Calculated properties

At the r2SCAN meta-GGA level, the Σ5 (310)[001] symmetric tilt coincidence-site-lattice boundary in CsCl-type RuAl with Zn occupying the Ru site (one solute per 0.84 nm² of GB, occupying the Ru site that is most compressed) (remark: not checked against measurements) shows an E_seg relative to a substitutional site in bulk RuAl (negative if bound) of 0.89 eV.